First-principles data

Crystal & Symmetry & Case & Method & Remark & Result \\
\hline
ScGeSe & P4/nmm & neutral Ge vacancy, 24-atom cell, from the pure elements & PBEsol & doubtful & defect formation energy 1.01 eV \\
intermetallic Ni$_5$AgIn$_9$ & P31m & neutral indium-on-nickel antisite (In$_{Ni}$) (next to 8 In and 3 Ni), 30-atom cell, from the pure elements & PBEsol & - & defect formation energy 1.79 eV \\
vanadium copper telluride V$_4$CuTe$_8$ & F$\bar{4}$3m & (0 0 1) slab, 16.1 Å film & MS-PBEl & - & electronic DOS in a window of about ±0.2 eV centered on the Fermi energy 0.421 states/eV per atom; spin polarisation in the vicinity of the Fermi level 9.92 %; maximum spin magnetic moment on a single atom 1.874 μB \\
YInGeS4 & P21 & - & HSE06 & - & a 6.511 Å; unit-cell parameter b 6.698 Å; lattice parameter c 8.710 Å \\
YbRh6P4 & P3 & Se substituting for P (9-fold site), 1 in 12 & r2SCAN+SOC & doubtful: it includes the strain energy of another functional's geometry & substitution energy 2.13 eV \\
titanium gallium oxide Ti$_3$Ga$_2$O & P4$_1$32 & aluminum substituting for gallium (Al$_{Ga}$), 1 in 8 & PBEsol+DMFT & - & long-time d-shell moment in the paramagnet (maximum over sites) 0.122 μB; maximum instantaneous local moment of a d shell 1.592 μB \\
Ti2MoFe & P4/mmm & (110) surface, 6.4 Å film & r2SCAN & doubtful & work function φ 4.46 eV \\
cobalt indium selenide Co$_4$InSe$_8$ & F$\bar{4}$3m & neutral selenium vacancy (V$_{Se}$) (4-fold site), 26-atom cell & LDA & - & electronic DOS in a window of about ±0.4 eV centered on the Fermi energy 0.729 states/eV per atom \\
TiIr5 & Cmmm & (100) surface, 7.6 Å film & r2SCAN & - & work function φ 5.02 eV \\
intermetallic Au$_8$Ag$_3$ & - & slab cut parallel to the (100) plane, about 13 Å thick ({510} on the underlying cubic axes) & r2SCAN & - & work function φ 4.88 eV \\
NaLi2AgI4 & Aem2 & - & PBEsol & - & cell volume per atom 34.8 Å³/atom \\
gold silver bismuth selenide AuAgBiSe$_3$ & P2$_1$/m & - & HSE06 & - & electronic DOS in a window of about ±0.4 eV centered on the Fermi energy 0.361 states/eV per atom \\
potassium indium bromide K$_3$InBr$_4$ & I4/mmm & - & HSE06 & - & C$_{44}$ 4.63 GPa; Poisson's ratio (Hill) 0.291; longitudinal sound velocity v$_l$ (polycrystalline) 2.836 km/s; isotropic aggregate V$_S$ 1.540 km/s; Debye characteristic temperature from elastic data 153.3 K \\
iridium antimonide IrSb$_2$ & P2$_1$/c & (0 1 0) slab, 9.8 Å film & HSE12 & - & work function φ 4.78 eV \\
intermetallic Ru$_2$CoCuAl$_4$ & - & slab cut parallel to the (110) plane, about 8 Å thick & optPBE-vdW & - & work function φ 4.88 eV \\
intermetallic CoPtNi$_2$Al$_2$ & P4mm & - & PET-OMat-S (machine-learned potential) & - & lowest zone-center optical phonon frequency (negative if imaginary) 104.1 cm⁻¹ \\
BaCuSbSe$_3$ & P$\bar{1}$ & tin substituting for antimony (Sn$_{Sb}$), 1 in 6 & HSE06 & doubtful: it includes the strain energy of another functional's geometry & substitution energy 0.10 eV \\
strontium calcium oxide SrCaO$_2$ & P4/mmm & (1 1 0) slab, 17.4 Å film & PBEsol & - & electron affinity χ 0.99 eV \\
RbLiSnCl6 & P312 & - & HSE12 & doubtful & orientationally averaged effective hole mass (harmonic average) 6.571 m0 \\
CdS$_6$Te$_2$Zn$_7$ & Cm & neutral native cadmium interstitial (Cd$_{i}$), 32-atom cell, from the pure elements & HSE06 & doubtful: it includes the strain energy of another functional's geometry & defect formation energy 3.42 eV \\
iridium palladium silicide Ir$_2$PdSi$_2$ & P4/mbm & (1 0 0) slab, 17.5 Å film & r2SCAN & - & E$_{surf}$ 2.20 J m-2 \\
strontium bismuth oxide SrBiO$_3$ & C2/c & tellurium substituting for bismuth (Te$_{Bi}$) (site 2 of 2), 1 in 8 & PET-OMat-S (machine-learned potential) & - & substitution energy -1.32 eV \\
LiTCB (LiBC$_4$N$_4$) & P$\bar{4}$3m & silicon substituting for boron (Si$_{B}$), 1 in 4 & PBEsol & - & total spin moment m$_s$ of the cell 1 μB; maximum spin magnetic moment on a single atom 0.051 μB \\
intermetallic NbW$_2$Mo & Fm$\bar{3}$m & (1 1 0) slab, 9.0 Å film & r2SCAN+SOC & doubtful: it includes the strain energy of another functional's geometry & E$_{surf}$ 3.12 J m-2 \\
potassium sodium osmium chloride KNaOsCl$_6$ & P312 & zinc substituting for sodium (Zn$_{Na}$), 1 in 6 & r2SCAN & doubtful: the cells may differ in a second way, such as a distortion that only some of them made, so their differences needn't come from the stated change & computed widest band gap in the vicinity of the Fermi level 0.289 eV; computed energy separation between the highest filled and lowest empty states 0.000 eV \\
CsCl-type iron monosilicide & - & (1 1 0) slab, 5.8 Å film & PBEsol+DMFT & - & long-time d-shell moment in the paramagnet (maximum over sites) 0.383 μB; maximum instantaneous local moment of a d shell 1.721 μB; quasiparticle mass enhancement 1.478 \\
manganese silver indium telluride MnAgIn$_2$Te$_4$ & I$\bar{4}$2m & - & PBEsol & - & electronic DOS in a window of about ±0.4 eV centered on the Fermi energy 0.317 states/eV per atom; spin polarisation in the vicinity of the Fermi level -64.11 %; maximum spin magnetic moment on a single atom 3.914 μB \\
HfW2TiO8 & Cmm2 & H substituting for O (site 1 of 4), 6.25% H & BLYP & - & electronic DOS in a window of about ±0.4 eV centered on the Fermi energy 0.383 states/eV per atom \\
CN$_5$O$_2$Rb & P1 & barium substituting for rubidium (Ba$_{Rb}$), 1 in 4 & r2SCAN & doubtful & substitution energy -2.34 eV \\
titanium disilicide (TiSi$_2$) & P3$_2$12 & - & SOGGA & - & electronic DOS in a window of about ±0.4 eV centered on the Fermi energy 0.404 states/eV per atom \\
H3SBr & R3m & - & DD-r2SCANH & - & computed band gap E$_g$ 6.85 eV \\
Pd5Sn & C2/m & (110) surface, 10.8 Å film & r2SCAN & - & electronic DOS in a window of about ±0.2 eV centered on the Fermi energy 0.652 states/eV per atom \\